DFT results

crystal  space group  case  theory  remark  result
Cs₃RbOI₂  Immm, no. 71  -  DFT-PBEsol  doubtful  orientationally averaged effective hole mass (harmonic average) 0.981 m0
ordered Sn₀.₂Si₀.₈C  P3m1, no. 156  -  DFT-r2SCAN  -  V/N 11.4 Å3/atom
ordered ZnSe₀.₁₂₅Te₀.₈₇₅  Pmm2, no. 25  -  PET-OMat-S (machine-learned potential)  without LO-TO splitting  highest-frequency Γ mode without LO–TO splitting 195 cm⁻¹
B₄P₃As  I4̄2m, no. 121  under uniaxial strain of -2% in the [001] direction  DFT-PBEsol  -  strain-induced change in total energy 4.516 meV/atom; stress along the uniaxial loading direction (positive for tension) -5.879 GPa